Simulation summary

[r²SCAN+rVV10] rhombohedral SnPd2Ca in R-3m, no. 166: electronic density of states near the Fermi level (within about 0.2 eV) = 0.471 states/eV per atom, average band velocity magnitude at EF = 7.350 10⁵ m/s
[AM05] monoclinic sodium ozonide in P21, no. 4: electronic density of states near the Fermi level (within about 0.2 eV) = 1.183 states/eV per atom
[HSE06 hybrid DFT] ScSbSe in P4/nmm, +3% uniaxial strain along [001]: electronic density of states near the Fermi level (within about 0.2 eV) = 0.347 states/eV per atom, E_strained − E_unstrained = 6.074 meV per atom, uniaxial tensile stress (negative in compression) = 2.722 GPa
[WC] CaCuF6 in R-3, +0.8% biaxial strain in the (0001) plane (remark: doubtful: the average over energy may be far from the value at the Fermi level itself, and can even change the other way): electronic density of states near the Fermi level (within about 0.2 eV) = 0.656 states/eV per atom
[r2SCAN meta-GGA] rhombohedral Cu2PtLa in R3m, no. 160: electronic density of states near the Fermi level (within about 0.2 eV) = 0.414 states/eV per atom, average band velocity magnitude at EF = 4.717 10⁵ m/s
[LAK] tetragonal GaRh2Ti in I4/mmm, no. 139: electronic density of states near the Fermi level (within about 0.2 eV) = 0.301 states/eV per atom, average band velocity magnitude at EF = 5.850 10⁵ m/s
[HSE06 hybrid DFT] orthorhombic Sn2Hf in Cmcm, no. 63, (001) biaxial strain, ε = -1.5%: electronic density of states near the Fermi level (within about 0.2 eV) = 0.277 states/eV per atom, E_strained − E_unstrained = 4.529 meV per atom, mean biaxial stress (tension positive) = -2.225 GPa
[DFT-LDA] Pt2PdAl in Fmmm: electronic density of states near the Fermi level (within about 0.2 eV) = 0.540 states/eV per atom